Crystal	Space group	System	Functional	Mean distance to the nearest neighbour [Å]	Mean distance from the Cd site to its 3 nearest neighbours [Å]
rhombohedral CdIn2SiO6	R3	constrained to the ZnIn2SiO6 lattice	DFT (r2SCAN)	1.874	2.118